## monoclinic MnO6PdRu in C2/c
r2SCAN+U results
magnetic moment per atom: 0.11 μB per atom

## monoclinic C6H10N8O8Zn3 in P21/c
HSE06 hybrid DFT results
calculated minimum direct band gap: 6.23 eV
calculated SOC-corrected band gap: 6.21 eV

## orthorhombic CoZn4Zr in Pmma
r2SCAN meta-GGA results
shear modulus μ: 48.3 GPa
Young's modulus: 127 GPa
Poisson's ratio: 0.32
mass per unit volume: 7.66 g/cm3
bulk modulus (K): 116 GPa
universal elastic anisotropy index: 1.9

## Mg2RhPt in P4/mmm
r2SCAN meta-GGA results
remark: metallic, and in good metals electrons carry most of the heat
B/G ratio: 2.21
vl: 4.70 km s⁻¹
transverse acoustic velocity: 2.50 km s⁻¹
average elastic wave velocity vm: 2.79 km s⁻¹
Debye temperature: 337 K
minimum phonon thermal conductivity: 0.89 W m⁻¹ K⁻¹